Simulation summary

When a silver-on-indium antisite defect (Ag_In) in 3R-silver indium oxide (in equilibrium with the host's decomposition products) is calculated with r2SCAN with HSE06 band edges, the formation energy with the Fermi level at midgap is 1.26 eV. When a cadmium-for-silver substitution (Cd_Ag) in monoclinic Ag₂SeO₃ (silver(I) selenite) (space group P2₁/c, monoclinic) (4e (0.23, 0.08, 0.13)) is calculated with r2SCAN with HSE06 band edges, the no-phonon line energy for hole trapping by the defect in charge state -1 is 2.48 eV, the relaxation energy E_rel (hole capture, initial charge -1) is 0.72 eV, the mean phonon energy ħω for hole capture at q = -1 is 28 meV, the classical barrier for nonradiative hole capture in charge state -1 is 1.07 eV, the emission peak energy for radiative hole capture in charge state -1 is 1.76 eV and the emission FWHM at 300 K for hole capture in charge state -1 is 0.48 eV. When the (112) facet of tetragonal LaAlGe (lanthanum aluminum germanide) (space group I4₁md, tetragonal) (top layer Al, then La and, on the other side, top layer Ge, then La) is calculated with DFT (r2SCAN), the average surface energy is 0.93 J m⁻² and the average of the principal surface stresses (mean of both faces, tension positive) is 1.0 N/m. When the (001) facet of orthorhombic KO₆Se₂Y (space group Pnma, orthorhombic) (top layer 2 O, then Se and Y, from the bulk band edges) is calculated with hybrid DFT (HSE06), the CBM depth below vacuum is 1.29 eV. When a phosphorus–carbon defect pair (P_Ge–C_Si) in zinc-blende GeSi (ordered alloy structure) is calculated with hybrid DFT (HSE06) (remark: C_Si–P_Ge(-1) can rearrange into a lower defect; C_Si(0) can rearrange into a lower defect), the association energy (positive means attraction) for (C_Si-P_Ge)¹⁻ from C_Si⁰ + P_Ge¹⁺ + 2 e⁻ is 0.16 eV. We ran r2SCAN with HSE06 band edges on the hydrogen interstitial (Hᵢ) in orthorhombic N₃VZn₂ (space group Cmc2₁, orthorhombic) and found that its (0/1+) defect level above the top of the valence band is 2.30 eV and its (0/1+) defect level below the bottom of the conduction band is 0.04 eV. When a neutral vacant calcium site (Va_Ca) in tetragonal CaCs₂F₄ (space group I4/mmm, tetragonal) (Ca-rich regime) is calculated with DFT (r2SCAN), the defect formation enthalpy ΔH_f is 13.87 eV. We ran r2SCAN with HSE06 band edges on a calcium-on-tin antisite defect (Ca_Sn) in orthorhombic Ca₂SnO₄ (dicalcium stannate) (space group Imma, orthorhombic) (defect formation energy minimized over growth conditions) (remark: further charges may be stable) and found that its formation energy with the Fermi level at midgap is 1.84 eV. We ran r2SCAN+rVV10 on the (001) facet of monoclinic As₃La₆PS₂ (space group C2/m, monoclinic) (top layer a half-occupied layer of As, then La and S) and found that its WF is 2.93 eV. When a hole trapped by its own lattice distortion in orthorhombic CdO₄Zn₃ (space group Pmn2₁, orthorhombic) is calculated with DFT (r2SCAN) (remark: no self-trapped carrier was found), the trapping energy is 0.00 eV. We ran DFT (r2SCAN) on the (110) facet of orthorhombic Cr₂C (dichromium carbide) (space group Pnnm, orthorhombic) (top layer Cr, then Cr and 2 C) and found that its local magnetic moment of the topmost Cr atoms is 2.94 μB. When an antimony-on-gallium antisite defect (Sb_Ga) in tetragonal double perovskite GaO₆SbSr₂ (defect formation energy minimized over growth conditions) is calculated with r2SCAN with HSE06 band edges (remark: further charges may be stable), the formation energy with the Fermi level at midgap is -1.39 eV. We ran r2SCAN+rVV10 on a random alloy of Cu0.25Ag0.75GaTe2 (space group I-42d) and found that its formation enthalpy is -0.30 eV atom⁻¹. When a native oxygen interstitial (Oᵢ) in olivine-type dicalcium germanate is calculated with r2SCAN with HSE06 band edges, the no. of unpaired electrons for defect charge +2 is 0.00, the no. of unpaired electrons for defect charge +1 is 1, the no. of unpaired electrons for defect charge 0 is 0.00, the no. of unpaired electrons for defect charge -1 is 1 and the no. of unpaired electrons for defect charge -2 is 0.00. We ran r2SCAN+rVV10 on ThI2Cl2 (space group C2/m) and found that its vertical distance between the top and bottom atoms of a layer is 5.85 angstrom, its layer-to-layer distance in the crystal is 7.77 angstrom and its shortest interlayer contact is 3.94 angstrom. When the (010) facet of monoclinic IrLa₄O₇ (space group C2/m, monoclinic) (top layer IrLa4O7, then IrLa4O7) is calculated with DFT (r2SCAN), the outward shift δz of outer La atoms with respect to mid-slab is -0.06 angstrom and the outward shift δz of outer Ir atoms with respect to mid-slab is 0.12 angstrom.